Simulation summary

r2SCAN gives RbCs4F6 [R-3c, no. 167] an average volume of cesium atoms by Bader partitioning of 35.6 Å^3, an average volume of rubidium atoms by Bader partitioning of 22.1 Å^3 and an average volume of fluorine atoms by Bader partitioning of 18.2 Å^3.
r2SCAN predicts that BiIn8 [I4/mmm, no. 139] has an average volume of indium atoms by Bader partitioning of 26.7 Å^3 and an average volume of bismuth atoms by Bader partitioning of 32.2 Å^3.
r2SCAN gives La2Mg3Zn3Ge3 [P-62m] an average volume of lanthanum atoms by Bader partitioning of 23.8 Å^3, an average volume of magnesium atoms by Bader partitioning of 6.8 Å^3, an average volume of zinc atoms by Bader partitioning of 22.2 Å^3 and an average volume of germanium atoms by Bader partitioning of 31.2 Å^3.
r2SCAN gives tetragonal perovskite ZrSrO3 an average volume of strontium atoms by Bader partitioning of 16.7 Å^3, an average volume of zirconium atoms by Bader partitioning of 9.8 Å^3 and an average volume of oxygen atoms by Bader partitioning of 14.3 Å^3.
r2SCAN gives InAuZr2 [I4/mmm, no. 139] an average volume of zirconium atoms by Bader partitioning of 16.6 Å^3, an average volume of gold atoms by Bader partitioning of 26.5 Å^3 and an average volume of indium atoms by Bader partitioning of 22.9 Å^3.
r2SCAN+rVV10 predicts that C16H13ClO2 [P1, no. 1] has an average volume of carbon atoms by Bader partitioning of 10.5 Å^3, an average volume of hydrogen atoms by Bader partitioning of 6.0 Å^3, an average volume of oxygen atoms by Bader partitioning of 15.9 Å^3 and an average volume of chlorine atoms by Bader partitioning of 30.2 Å^3.
r2SCAN predicts that InGaF4 [C2/c] has an average volume of indium atoms by Bader partitioning of 25.3 Å^3, an average volume of gallium atoms by Bader partitioning of 6.5 Å^3 and an average volume of fluorine atoms by Bader partitioning of 13.4 Å^3.
r2SCAN predicts that FeScP [P-62m, no. 189] has an average volume of scandium atoms by Bader partitioning of 9.9 Å^3, an average volume of iron atoms by Bader partitioning of 13.2 Å^3 and an average volume of phosphorus atoms by Bader partitioning of 19.3 Å^3.
r2SCAN+U predicts that TaFeZn2O6 [P2_1/m, no. 11] has an average volume of zinc atoms by Bader partitioning of 9.3 Å^3, an average volume of iron atoms by Bader partitioning of 7.6 Å^3, an average volume of tantalum atoms by Bader partitioning of 8.8 Å^3 and an average volume of oxygen atoms by Bader partitioning of 11.6 Å^3.
r2SCAN predicts that InAgLaSr [F-43m, no. 216] has an average volume of strontium atoms by Bader partitioning of 20.5 Å^3, an average volume of lanthanum atoms by Bader partitioning of 27.1 Å^3, an average volume of silver atoms by Bader partitioning of 33.8 Å^3 and an average volume of indium atoms by Bader partitioning of 40.4 Å^3.
r2SCAN predicts that Al6Cu6Li [Immm, no. 71] has an average volume of lithium atoms by Bader partitioning of 3.8 Å^3, an average volume of copper atoms by Bader partitioning of 17.9 Å^3 and an average volume of aluminum atoms by Bader partitioning of 11.3 Å^3.
r2SCAN gives HfZrSb [I4/mmm] an average volume of hafnium atoms by Bader partitioning of 18.4 Å^3, an average volume of zirconium atoms by Bader partitioning of 17.4 Å^3 and an average volume of antimony atoms by Bader partitioning of 31.0 Å^3.
r2SCAN+rVV10 gives PtBa3S2 [Immm, no. 71] an average volume of barium atoms by Bader partitioning of 27.2 Å^3, an average volume of platinum atoms by Bader partitioning of 39.7 Å^3 and an average volume of sulfur atoms by Bader partitioning of 36.5 Å^3.
r2SCAN predicts that Ga3Ir2Ni [P4/mmm, no. 123] has an average volume of nickel atoms by Bader partitioning of 12.1 Å^3, an average volume of iridium atoms by Bader partitioning of 18.0 Å^3 and an average volume of gallium atoms by Bader partitioning of 10.5 Å^3.
r2SCAN+U gives Mn3Co3Sb2O16 [P1, no. 1] an average volume of cobalt atoms by Bader partitioning of 7.1 Å^3, an average volume of manganese atoms by Bader partitioning of 6.7 Å^3, an average volume of antimony atoms by Bader partitioning of 9.2 Å^3 and an average volume of oxygen atoms by Bader partitioning of 12.1 Å^3.
r2SCAN predicts that IrNiCa2Sb2 [Ibam, no. 72] has an average volume of calcium atoms by Bader partitioning of 14.6 Å^3, an average volume of nickel atoms by Bader partitioning of 14.8 Å^3, an average volume of iridium atoms by Bader partitioning of 22.9 Å^3 and an average volume of antimony atoms by Bader partitioning of 33.6 Å^3.
r2SCAN predicts that Ga10PtSr3O20 [C2/m, no. 12] has an average volume of strontium atoms by Bader partitioning of 18.2 Å^3, an average volume of platinum atoms by Bader partitioning of 12.4 Å^3, an average volume of gallium atoms by Bader partitioning of 8.4 Å^3 and an average volume of oxygen atoms by Bader partitioning of 14.5 Å^3.
r2SCAN predicts that GaRh2 [I4/mmm, no. 139] has an average volume of rhodium atoms by Bader partitioning of 15.4 Å^3 and an average volume of gallium atoms by Bader partitioning of 10.3 Å^3.
r2SCAN predicts that Al4Ga3Nb2 [C2/m, no. 12] has an average volume of niobium atoms by Bader partitioning of 18.1 Å^3, an average volume of gallium atoms by Bader partitioning of 17.4 Å^3 and an average volume of aluminum atoms by Bader partitioning of 13.9 Å^3.
r2SCAN+rVV10 predicts that C12H12Cl4N2O2Pu [P-1, no. 2] has an average volume of nitrogen atoms by Bader partitioning of 13.3 Å^3, an average volume of hydrogen atoms by Bader partitioning of 5.2 Å^3, an average volume of plutonium atoms by Bader partitioning of 15.6 Å^3, an average volume of carbon atoms by Bader partitioning of 10.4 Å^3, an average volume of oxygen atoms by Bader partitioning of 16.0 Å^3 and an average volume of chlorine atoms by Bader partitioning of 34.2 Å^3.
r2SCAN gives Cs2URu3O12 [R-3m] an average volume of cesium atoms by Bader partitioning of 35.8 Å^3, an average volume of uranium atoms by Bader partitioning of 14.2 Å^3, an average volume of ruthenium atoms by Bader partitioning of 9.6 Å^3 and an average volume of oxygen atoms by Bader partitioning of 13.7 Å^3.
r2SCAN gives Pd2MgSrGe2 [P-3m1, no. 164] an average volume of strontium atoms by Bader partitioning of 20.0 Å^3, an average volume of magnesium atoms by Bader partitioning of 5.6 Å^3, an average volume of palladium atoms by Bader partitioning of 24.0 Å^3 and an average volume of germanium atoms by Bader partitioning of 23.7 Å^3.
r2SCAN gives L12 Cu3Au [Pm-3m] an average volume of copper atoms by Bader partitioning of 11.3 Å^3 and an average volume of gold atoms by Bader partitioning of 18.1 Å^3.
r2SCAN+rVV10 gives ordered Ba0.5Sr1.5Pt [C2/m, no. 12] an average volume of barium atoms by Bader partitioning of 38.3 Å^3, an average volume of strontium atoms by Bader partitioning of 34.4 Å^3 and an average volume of platinum atoms by Bader partitioning of 47.3 Å^3.